At the DFT-r2SCAN level, orthorhombic Ca3SSe2 (#71) shows a lattice parameter a of 4.137 Å, a cell length b of 5.862 Å, a c-axis length of 12.43 Å, a calculated density of 3.419 g/cc, an average nearest-neighbor distance of 2.903 Å and an average distance from Ca to its 6 nearest neighbors of 2.929 Å. According to DFT-r2SCAN, K2AgSb (Cmcm) (-1.5% uniaxial strain along [100]) has a lattice parameter a of 10.33 Å, a cell length b of 8.358 Å, a c-axis length of 6.277 Å, a calculated density of 3.773 g/cc, an average nearest-neighbor distance of 3.118 Å and a minimum first-shell coordination distance d_min of Sb of 2.704 Å. According to DFT-r2SCAN, rhombohedral Ta2CoNi3 (#166) has a lattice parameter a of 4.720 Å, a c-axis length of 11.69 Å, a calculated density of 13.18 g/cc and an average nearest-neighbor distance of 2.499 Å. At the DFT-r2SCAN level, rhombohedral ordered GaAs0.8Sb0.2 (#160) (P = 1.5 GPa) shows a lattice parameter a of 4.046 Å, a c-axis length of 49.59 Å, a calculated density of 5.457 g/cc, an average nearest-neighbor distance of 2.452 Å, a minimum first-shell coordination distance d_min of Ga of 2.428 Å and a longest Ga bond length in the first coordination shell of 2.624 Å.